Computed values

pair of neutral Sn and Tl atoms in vacuum, lowest electronic state found, relative to the separate atoms by scalar-relativistic MP2 (remark: not checked against measurements; lacks spin-orbit coupling, which matters here) => interaction energy at a separation of 1.2 Å 145.2 eV, interaction energy at a separation of 1.3 Å 93.38 eV, interaction energy at a separation of 1.4 Å 60.18 eV, interaction energy at a separation of 1.5 Å 38.81 eV, interaction energy at a separation of 1.6 Å 24.92 eV, interaction energy at a separation of 1.8 Å 9.835 eV
monoclinic (P21/c) Hf0.5Zr0.5O2 with Ge on 6.25% of the cation sites and uncompensated vacancies on 3.12% of the O sites, stress-free, one quasi-random Hf15Zr15Ge2O62 cell by LDA (remark: not checked against measurements) => calculated energy gap (counting any defect levels) 2.17 eV
oxygen vacancy in 3:1:2 amorphous In-Ga-Zn oxide (In:Ga:Zn cation ratio), 168-atom sample no. 4, Fermi level at the conduction band minimum, against ½O2 by HSE06 (remark: a learned potential made the glass; not checked against measurements; corrected for the glass's own relaxation) => combined formation (lowest) and long-range migration energy, E_f + Eb, in the +2 charge state 3.01 eV
Cu adatom (single) on Cu(111), top layer Cu_3Pt in composition by transition-state theory on PBEsol with r²SCAN+rVV10's prefactor (remark: not checked against measurements; the added element's arrangement is assumed) => k_hop per path along the easiest direction (T = 25 °C) 2.9e+10 s⁻¹, k_hop per path along the easiest direction (T = 100 °C) 7e+10 s⁻¹
ZnInGaO4 in R3m, No. 160, zinc-site arsenic, ordered model, charge +3, no free-carrier scattering, 1e20 defects/cm³ by r²SCAN + T-matrix and Boltzmann transport (remark: this method missed its lab check on dopants that give free carriers; the defect's scattering is probably a little low; the real, disordered material conducts heat much less well) => mean phonon-defect scattering rate τ⁻¹ at a frequency of 0.5 THz 0.16 ns⁻¹, mean phonon-defect scattering rate τ⁻¹ at a frequency of 1 THz 3.2 ns⁻¹, mean phonon-defect scattering rate τ⁻¹ at a frequency of 1.5 THz 27 ns⁻¹, mean phonon-defect scattering rate τ⁻¹ at a frequency of 2 THz 140 ns⁻¹, mean phonon-defect scattering rate τ⁻¹ at a frequency of 3 THz 88 ns⁻¹, mean phonon-defect scattering rate τ⁻¹ at a frequency of 4 THz 120 ns⁻¹
gaseous GeCl2(NMe2), name: dichloro(dimethylamido)germanium by ωB97X-D3(BJ) => E_ZPE 2.325 eV
bare Mo(110) substrate, ordered monolayer of the carboxylic acid C13H23F3O2 (R-COOH → RCOO* + ½ H2, R = 12,12,12-trifluorododecyl) by optB88-vdW on rev-vdW-DF2 geometries (remark: not checked against measurements; a small difference, which magnifies errors; at one density or more, a carboxylate has bent over, and binds through its carbon too) => reaction energy per additional molecule as coverage goes from 3.58 to 4.09 nm⁻² (negative if favourable) -3.4 eV, reaction energy per additional molecule as coverage goes from 4.09 to 4.77 nm⁻² (negative if favourable) -3.4 eV
amorphous SiO2 with 4.1 OH per 100 Å² of surface, reaction [C7H17NO2Si]H* + MoO2Cl2 → [C7H17NO2Si]MoO2Cl* + HCl at a full inhibitor layer of (3-aminopropyl)triethoxysilane (bound by APTES + H* → SiC7H18NO2* + C2H6O; 1.4 per nm²), less one molecule per cell,, 1.45 nm² cell, gas at 10 Pa by transition-state theory on optB88-vdW//r²SCAN+rVV10 (remark: not checked against measurements; one patch of a glass that a learned potential made; the slab has a lower form; with estimated vibrations) => Arrhenius activation energy of the reaction from the adsorbed state at 400 °C 1.25 eV, log10 of the rate constant from the adsorbed state in s⁻¹ at 400 °C 4.6, log10 of the rate constant of the reverse reaction in s⁻¹ at 400 °C 11.7, kB T² d ln k_des/dT for the gaseous product at 400 °C 0.30 eV, log10[k_des(product) (s⁻¹)] at 400 °C 12.7, log10 of the reaction probability per surface collision at 400 °C -4.7
originally bare (0001) face of alpha-Al2O3 with 0.7 oxygen atoms removed per square nanometer and 2 Cl put in place of each, 1.37 nm² cell by RPBE//r²SCAN+rVV10 => modification-induced vacuum level shift, measured against the potential deep inside the slab 1.25 eV
the aqueous cleavage of the Si-Ge bond of Si(OSiH3)2(GeH3)-GeH3 (a cluster model of SiGe under its native oxide) by water, 3 further explicit waters, in pure water, direct path with no adduct by PBE0-D3(BJ)/SMD//B3LYP-D4 (remark: this method missed its lab check; ωB97M-V's barriers for Ge and SiGe are far above those from measured etch rates) => activation free energy at 25 °C (largest rise from the reactants or any earlier minimum) 76.8 kJ/mol, log10 of the per-bond transition state theory rate in s⁻¹ at 25 °C in pure H2O -0.7
amorphous In-Ga-Zn-O (In:Ga:Zn = 3:1:1), O atom (neighbours Ga at 1.86 Å (which has 4 O), In at 2.09 Å (5 O), In at 2.17 Å (6 O), In at 2.60 Å (6 O)), defect-free, quenched sample 3 by r²SCAN ΔSCF (remark: not checked against measurements; a learned potential made the glass) => O 1s XPS binding energy shift vs. the mean over O atoms in the defect-free film 0.09 eV
vacancy-compensated Na-doped wurtzite Zn0.67Mg0.33O (Na on 4.17% of cation sites, vacancies on 2.08% of O sites), stress-free, one quasi-random Zn30Mg16Na2O47 cell, single domain by LDA (remark: the same calculation in r2SCAN+rVV10 missed its lab check) => d33 18.0 pm/V, d31 -8.0 pm/V, d15 -12.0 pm/V, piezoelectric strain coefficient d33,f of a laterally clamped film, along c 8.72 pm/V
TiN (100), bare, reaction HfCp2Me2 → Hf(C5H5)2Me* + Me* (HfCp2Me2 = bis(cyclopentadienyl)dimethylhafnium), 1.16 nm² cell by RPBE//r²SCAN+rVV10 (remark: not checked against measurements) => adsorbed-product state energy with respect to the isolated reactants 1.70 eV
Cl2 adsorbed on hydroxylated m-ZrO2(-111), 4.5 bridging OH nm⁻², coverage 0.75 per nm², intact by rev-vdW-DF2//r²SCAN+rVV10 (remark: not checked against measurements; at best metastable, as a reacted form is lower in r2SCAN+rVV10; a bond of the surface opens) => binding energy to the surface (negative if bound) -0.83 eV
O at the Cu(001)/TiN(001) coincidence interface, substituting on the most open Cu site, one solute atom per 0.83 nm², matched at 13:9 surface cells, rotated by 33.7°, TiN strained by 1.5% and 1.5% by r2SCAN (remark: not checked against measurements; an idealized interface, with no sites tried inside the TiN; the solute relaxes over 1 Å off that site) => E_seg vs. interstitial solute in bulk Cu (E_seg < 0: segregation favored) -1.45 eV
pair of neutral Cs and Pb atoms in vacuum, lowest electronic state found, the interaction energy over the bare nuclei's repulsion by scalar-relativistic r²SCAN (remark: not checked against measurements) => interatomic screening function at 0.4 Å separation 0.0581, interatomic screening function at 0.45 Å separation 0.0460, interatomic screening function at 0.5 Å separation 0.0372, interatomic screening function at 0.6 Å separation 0.0250, interatomic screening function at 0.7 Å separation 0.0170, interatomic screening function at 0.8 Å separation 0.0120
bare W(110), reaction MoOCl4 → MoOCl3* + Cl* at a full inhibitor layer of aniline (bound by aniline → C6H6N* + ½ H2; 2.0 per nm²), 1.48 nm² cell by r²SCAN+rVV10 => transition-state Bader charge of the reacting Mo atom 1.13 e, transition-state Bader charge of the reacting Cl atom -0.61 e
freestanding (110)-oriented tetragonal HfO2 (P42/nmc) thin film with a thickness of 6 cation layers, indexed on a 3.6 × 3.6 × 5.2 Å cell, with 1 NH3 taken up on each face per 26 Å² cell by r²SCAN on r²SCAN+rVV10 geometries (remark: not checked against measurements; the film left that phase as it relaxed, and what it became depends on the search; sensitive to the arrangement of H) => size of the vacuum-level shift from one face to the other 0.00 eV
amorphous In-Zn oxide (In:Zn = 1:3), O atom (bonded to 1 In and 3 Zn at 1.93 to 2.20 Å), defect-free, quenched sample 4 by LAK on r²SCAN geometries (remark: such values missed their lab check; a learned potential made the glass) => ¹⁷O QCC (C_Q) 2.11 MHz
gas-phase ligand-exchange reaction ScCl3 + SiH2Cl2 → ScHCl2 + SiHCl3 by CCSD(T)//ωB97X-D3(BJ) (remark: not checked against measurements; its basis overbinds saddles with such heavy atoms, so the barrier is probably too low) => 298 K enthalpy of the transition structure for elementary step 1 of 2 on the singlet PES relative to infinitely separated reactants 44.4 kJ/mol
SiO2 on 3C-SiC(001), Si atom (bonded to 4 O at 1.61 to 1.64 Å; 4.6 Å into the amorphous SiO2 from the interface) in a stack by PBEsol ΔSCF on HSE06 geometries (remark: atoms' shifts narrowly missed their lab check; one small model of the interface; the frozen core made Si's shifts 12% too large in test molecules; includes this model's interface dipole) => core-level Si 2p binding-energy shift (relative to the mean line inside the 3C-SiC) 2.37 eV, initial-state part of the Si 2p shift (relative to the mean line inside the 3C-SiC) 0.72 eV, final-state (screening) part of the Si 2p shift (relative to the mean line inside the 3C-SiC) 1.65 eV
3C-SiC in F-43m, No. 216, complex formed by silicon-site phosphorus and an interstitial hydrogen atom, in its lowest form at each charge by HSE06 (remark: the pair may not be bound; not checked against measurements) => change in defect formation energy at -1.5% volumetric strain under hydrostatic deformation, charge state +2, Fermi level at the VBM -7 meV, change in defect formation energy at +1.5% volumetric strain under hydrostatic deformation, charge state +2, Fermi level at the VBM 3 meV, change in defect formation energy at -2% biaxial strain in the (001) plane, most favorable orientation, charge state +2, Fermi level at the VBM 121 meV, change in defect formation energy at +2% biaxial strain in the (001) plane, most favorable orientation, charge state +2, Fermi level at the VBM 269 meV, strain-induced shift in formation energy for the lowest-energy defect orientation, uniaxial stress along [110], -1% strain, q = +2, EF = E_VBM 109 meV, strain-induced shift in formation energy for the lowest-energy defect orientation, uniaxial stress along [110], +1% strain, q = +2, EF = E_VBM 53 meV
layered hexagonal GaN doped with 16.7 cat% In, held flat, stress-free, one quasi-random Ga40In8N48 cell by r²SCAN+rVV10 (remark: not checked against measurements) => relative energy with respect to the wurtzite phase 457.7 meV per formula unit
gas-phase dissociative ionization e⁻ + SiF(NHMe) → SiF + NHMe⁺ (rearranged) + 2 e⁻ by B2GP-PLYP-D3(BJ)//ωB97X-D3(BJ) (remark: not checked against measurements) => thermochemical threshold at 0 K 10.33 eV